{"formula": "Ag8Bi7VF32", "sg": "I4/mmm", "xc": "r2SCAN0", "density [g/cm3]": 7.07, "ΔE vs. competing phases [meV per atom]": 32}
{"formula": "YBi17Sc6O36", "sg": "P1", "xc": "r2SCANh", "total magnetic moment per atom [μB per atom]": 0.0}
{"formula": "Nd6Ge3S14", "sg": "P3, no. 143", "case": "neutral S vacancy defect", "xc": "r2SCAN+rVV10", "remark": "4f moments left out", "M_tot(with vacancy) − M_tot(pristine) [μ_B]": 0.00}
{"formula": "Ba3Pd2Zn", "sg": "Pnma", "case": "(101) surface", "xc": "RPBE", "remark": "relaxed again to a volume 8% larger than its try's", "energy of hydrogen adsorption with the revised Perdew–Burke–Ernzerhof (RPBE) functional [eV]": -0.33}
{"formula": "La6As5Te", "sg": "C2/m, no. 12", "case": "(10-1) surface", "xc": "r2SCAN+rVV10", "surface energy [J/m^2]": 0.8}
{"formula": "NaBaSn", "sg": "Imm2, no. 44", "xc": "r2SCAN+rVV10", "formation enthalpy [eV per atom]": -0.6}
{"formula": "ScInO", "sg": "R-3m, no. 166", "xc": "vdW-DF3-opt2", "total magnetic moment per atom [μB per atom]": 0.0}
{"formula": "Sc2OsPb", "sg": "Fm-3m, no. 225", "case": "(110) surface", "xc": "the study of adsorption in HSE06 (starting from r2SCAN's structures)", "Ead of O using HSE06 [eV]": -2.457}